Computed values

According to DFT-LDA, the orthorhombic Cs<sub>2</sub>HgClBr<sub>3</sub> (100) surface [Immm] (5.4 Å thick film) (remark: doubtful: it includes the strain energy of another functional's geometry) has a surface energy σ of 0.18 J/m^2. According to r2SCAN+rVV10, the hexagonal CsScS<sub>2</sub> (11-20) surface [P6<sub>3</sub>/mmc] (7.7 Å thick film) has a surface energy σ of 0.54 J/m^2. According to DFT (PBEsol), the orthorhombic Ca<sub>3</sub>Mg<sub>2</sub>In<sub>2</sub> (001) surface [Immm] (10.5 Å thick film) has a surface energy σ of 0.63 J/m^2. At the DFT (PBEsol) level, the monoclinic CsHgBrI<sub>2</sub> (010) surface [P2<sub>1</sub>/m] (10.1 Å thick film) shows a surface energy σ of 0.07 J/m^2. At the DFT (PBEsol) level, the orthorhombic ZrMoO<sub>4</sub> (100) surface [Cmmm] (10.0 Å thick film) shows a surface energy σ of 1.17 J/m^2. According to HSE12s, the orthorhombic MgNiSn<sub>2</sub> (100) surface [Cmmm] (11.5 Å thick film) (remark: doubtful: it includes the strain energy of another functional's geometry) has a surface energy σ of 0.82 J/m^2. According to vdW-DF-cx, the tetragonal Hf<sub>2</sub>Zr<sub>2</sub>TiN<sub>5</sub> (110) surface [I4mm] (9.0 Å thick film) (remark: doubtful: it includes the strain energy of another functional's geometry) has a surface energy σ of 1.90 J/m^2. At the DFT-LDA level, the (110) surface of TaV2Ru [F-43m] (8.6 Å film) (remark: doubtful: it includes the strain energy of another functional's geometry) shows a surface energy σ of 3.25 J/m^2. According to DFT (PBEsol), the monoclinic Cu<sub>2</sub>CdSiS<sub>3</sub>Se (010) surface [Cm] (7.7 Å thick film) has a surface energy σ of 0.58 J/m^2. According to HSE06 hybrid DFT, the monoclinic Hf<sub>5</sub>Zr<sub>2</sub>N<sub>2</sub> (010) surface [C2/m] (8.8 Å thick film) (remark: doubtful: it includes the strain energy of another functional's geometry) has a surface energy σ of 1.62 J/m^2. According to HSE06 hybrid DFT, the rhombohedral HgZnO<sub>2</sub> (11-20) surface [R-3m] (4.8 Å thick film) has a surface energy σ of 0.37 J/m^2. According to r2SCAN+D3(BJ)-ATM, the orthorhombic YScGe<sub>2</sub> (010) surface [Pmc2<sub>1</sub>] (11.1 Å thick film) has a surface energy σ of 1.71 J/m^2. At the DFT (PBEsol) level, the rhombohedral ZrTa<sub>2</sub>Ir<sub>2</sub>Ga<sub>2</sub> (10-11) surface [R-3m] (11.1 Å thick film) shows a surface energy σ of 2.37 J/m^2. According to DFT (PBEsol), the orthorhombic SrScAgSeTe<sub>2</sub> (110) surface [Cmcm] (8.1 Å thick film) has a surface energy σ of 0.55 J/m^2. At the PET-OMat-S (machine-learned potential) level, the (110) surface of Mo3Cr4 [I4/mmm] (8.4 Å film) shows a surface energy σ of 2.79 J/m^2. According to r2SCAN meta-GGA, the rhombohedral LaYBiTe (11-20) surface [R3m] (4.5 Å thick film) has a surface energy σ of 0.77 J/m^2.